Computed values

compound, space group, theory, "computed direct gap E_g,dir [eV]"
calcium zirconium selenide, Pnma, HSE06 hybrid DFT, 1.051